Simulation summary

We ran r2SCAN with HSE06 band edges on N on Se's site in Cu2MgSnSe4 (I-4) (in the growth that favours it most) and found that its formation energy for E_F in the middle of the band gap is 2.71 eV.
We ran HSE06 on a Si–vacancy defect pair (Si_As–V_As) in cubic boron arsenide (remark: Si_As–v_As(-2) can rearrange into a lower defect; another spin is within 0.1 eV) and found that its total magnetisation (charge state -2) is 0 μ_B.
We ran HSE06 on Nd at the Ti position (Nd_Ti) in TiSi2O6 (C2/c, monoclinic) (remark: further charges may be stable; 4f levels left out) and found that its (0/1-) acceptor level above the valence band is 1.11 eV and its (0/1-) acceptor level below the conduction band is 4.10 eV.
When a Ca-on-Zn antisite (Ca_Zn) in ZnCa2N2 (I4/mmm, tetragonal) (under the most favorable growth conditions for the defect) is calculated with r2SCAN with HSE06 band edges, the defect formation energy at the valence band maximum (q = +1) is 1.67 eV, the defect formation energy at the valence band maximum (q = 0) is 2.01 eV, the defect formation energy at the valence band maximum (q = -1) is 3.75 eV and the defect formation energy at the valence band maximum (q = -2) is 5.57 eV.